BaPdO3 in #12 by r²SCAN → slope of Eg versus pressure -0.9 meV/GPa, calculated band-gap deformation potential dE_g/d ln V 0.07 eV, calculated hydrostatic deformation potential of the lowest direct gap (dE/d ln V) -0.86 eV, bulk modulus 78.4 GPa
spinel zinc cobaltite by r2SCAN+U → slope of Eg versus pressure 6.6 meV/GPa, calculated band-gap deformation potential dE_g/d ln V -1.52 eV, calculated hydrostatic deformation potential of the lowest direct gap (dE/d ln V) -1.43 eV, bulk modulus 230 GPa
Li2VF6 in P42/mnm by r2SCAN+U → slope of Eg versus pressure -6.4 meV/GPa, calculated band-gap deformation potential dE_g/d ln V 0.37 eV, calculated hydrostatic deformation potential of the lowest direct gap (dE/d ln V) 0.29 eV, fractional change in magnetic moment per fractional change in volume 0.06, bulk modulus 57.3 GPa
calcium monoaluminate in #4 by r²SCAN → slope of Eg versus pressure 61.2 meV/GPa, calculated band-gap deformation potential dE_g/d ln V -5.08 eV, bulk modulus 83.1 GPa
TiGeO4 in #119 by r²SCAN → slope of Eg versus pressure 3.0 meV/GPa, calculated band-gap deformation potential dE_g/d ln V -0.61 eV, calculated hydrostatic deformation potential of the lowest direct gap (dE/d ln V) -2.97 eV, bulk modulus 203 GPa
K2NbO2F3 in #62 by r²SCAN → slope of Eg versus pressure 13.0 meV/GPa, calculated band-gap deformation potential dE_g/d ln V -0.47 eV, calculated hydrostatic deformation potential of the lowest direct gap (dE/d ln V) -0.39 eV, bulk modulus 35.9 GPa
K3ZnH5 in #140 by r²SCAN → slope of Eg versus pressure -11.1 meV/GPa, calculated band-gap deformation potential dE_g/d ln V 0.20 eV, calculated hydrostatic deformation potential of the lowest direct gap (dE/d ln V) 0.00 eV, bulk modulus 18.0 GPa
Sr3Al2As4 in #15 by r2SCAN+rVV10 → slope of Eg versus pressure -38.0 meV/GPa, calculated band-gap deformation potential dE_g/d ln V 1.93 eV, calculated hydrostatic deformation potential of the lowest direct gap (dE/d ln V) 1.93 eV, bulk modulus 50.7 GPa
Sc2Ni2BiSb in #6 by r²SCAN → slope of Eg versus pressure 3.2 meV/GPa, calculated band-gap deformation potential dE_g/d ln V -0.34 eV, calculated hydrostatic deformation potential of the lowest direct gap (dE/d ln V) -0.34 eV, bulk modulus 106 GPa
BaCaMgSe3 in #63 by r2SCAN+rVV10 → slope of Eg versus pressure -53.6 meV/GPa, calculated band-gap deformation potential dE_g/d ln V 1.93 eV, calculated hydrostatic deformation potential of the lowest direct gap (dE/d ln V) 1.34 eV, bulk modulus 36.0 GPa
HgGeSe in #156 by r2SCAN+rVV10 → slope of Eg versus pressure -635 meV/GPa, calculated band-gap deformation potential dE_g/d ln V 11.6 eV, calculated hydrostatic deformation potential of the lowest direct gap (dE/d ln V) 5.32 eV, bulk modulus 18.2 GPa
Y2V2O7 in #227 by r2SCAN+U → slope of Eg versus pressure -1.3 meV/GPa, calculated band-gap deformation potential dE_g/d ln V 0.27 eV, calculated hydrostatic deformation potential of the lowest direct gap (dE/d ln V) -0.20 eV, fractional change in magnetic moment per fractional change in volume 0.49, bulk modulus 211 GPa
C12H12Cl3N2Sb in P-1 by r2SCAN+rVV10 → slope of Eg versus pressure -71.3 meV/GPa, calculated band-gap deformation potential dE_g/d ln V 0.88 eV, calculated hydrostatic deformation potential of the lowest direct gap (dE/d ln V) 0.88 eV, bulk modulus 12.3 GPa
BaO in P63/mmc by r2SCAN+rVV10 → slope of Eg versus pressure 3.7 meV/GPa, calculated band-gap deformation potential dE_g/d ln V -0.23 eV, calculated hydrostatic deformation potential of the lowest direct gap (dE/d ln V) -0.28 eV, bulk modulus 63.0 GPa [lab value: BaO (halite, Fm-3m): bulk modulus 66.2 GPa (isothermal)]
CsReOF6 in #14 by r²SCAN → slope of Eg versus pressure 14.0 meV/GPa, calculated band-gap deformation potential dE_g/d ln V -0.20 eV, calculated hydrostatic deformation potential of the lowest direct gap (dE/d ln V) -0.12 eV, bulk modulus 14.6 GPa
Cs2Li3Br5 in #12 by r2SCAN+rVV10 → slope of Eg versus pressure 150 meV/GPa, calculated band-gap deformation potential dE_g/d ln V -2.71 eV, calculated hydrostatic deformation potential of the lowest direct gap (dE/d ln V) -2.71 eV, bulk modulus 18.1 GPa